Calculated properties

## Nb$_2$O$_5$ in Cmmm, under uniaxial strain of +1.2% in the [100] direction
HSE06@PBE results
computed E$_g$ (direct): 4.006 eV
lab value: unstrained Nb2O5 (orthorhombic, Pbam): band gap = 3.5 eV

## Ru$_3$Rh in Pmm2
PBEsol results
remark: doubtful
average v$_F$: 4.720 10⁵ m/s

## ordered InP$_{0.5}$As$_{0.5}$ in P$\bar{4}$m2
MACE-MPA-0 (machine-learned potential) results
isotropic aggregate V$_S$: 2.218 km/s
θ$_D$^el: 243.4 K

## HfZr$_2$VO$_8$ in Pmm2
HSE06 results
net magnetic moment μ: 0.08 μ_B/atom